Within PBEsol, RuPt₂Al₄ (R3̄m) (uniaxial strain ε = -1% along [0001]) is found to have a density of states within about 0.2 eV of the Fermi energy of 0.273 states/eV per atom, an energy difference ΔE with respect to the unstrained lattice of 1.144 meV atom⁻¹ and a σ (uniaxial, tension positive) of -2.462 GPa.